r²SCAN on r²SCAN+rVV10 geometries run on aminated monoclinic HfO2(001), with 3.8 bridging NH2 and 3.8 bridging OH per nm², intact adsorbed HfCl4, coverage 0.95 per nm² (remark: the surface is metastable, as it has a lower form) finished: E_vac(with adsorbate) − E_vac(without adsorbate) = 1.53 eV